Computed values

DFT-r2SCAN predicts that monoclinic SrTeO3 (C2) has a nearest neighbours (Te–O) of 1.84 Å and a nearest neighbours (Sr–O) of 2.43 Å. r2SCAN+rVV10 shifted to the HSE06 gap gives orthorhombic YHoSe2Br2 (Pmm2) a refractive index at 589 nm (along a) of 2.32, a refractive index at 589 nm (along b) of 2.46 and a refractive index at 589 nm (along c) of 2.21.